{"formula": "monoclinic Sc2Zr7In", "sg": "P2_1/m, No. 11", "xc": "DFT-r2SCAN", "G [GPa]": 42, "Young's modulus (Y) [GPa]": 107}
{"formula": "orthorhombic V3SiN", "sg": "Cmcm, No. 63", "xc": "DFT-r2SCAN", "G [GPa]": 119, "Young's modulus (Y) [GPa]": 307}
{"formula": "hexagonal CrN", "sg": "P6_3/mmc, No. 194", "xc": "DFT-PBE", "G [GPa]": 237, "Young's modulus (Y) [GPa]": 581, "measured": "CrN (Fm-3m): Young's modulus 400 GPa (298 K)"}
{"formula": "tetragonal La2Rh2In", "sg": "P4/mbm, No. 127", "xc": "DFT-r2SCAN", "G [GPa]": 26.2, "Young's modulus (Y) [GPa]": 71}
{"formula": "orthorhombic ZrTaOsIr", "sg": "Cmcm, No. 63", "xc": "DFT-PBE", "G [GPa]": 87, "Young's modulus (Y) [GPa]": 231}
{"formula": "BaRh3In2", "sg": "P6/mmm", "case": "no spin", "xc": "DFT-r2SCAN", "G [GPa]": 48, "Young's modulus (Y) [GPa]": 125}
{"formula": "BaRhSn", "sg": "P4/nmm", "xc": "DFT-r2SCAN", "G [GPa]": 16, "Young's modulus (Y) [GPa]": 41}
{"formula": "EuCo2Si2", "sg": "I4/mmm", "xc": "DFT-PBE", "G [GPa]": 83, "Young's modulus (Y) [GPa]": 199}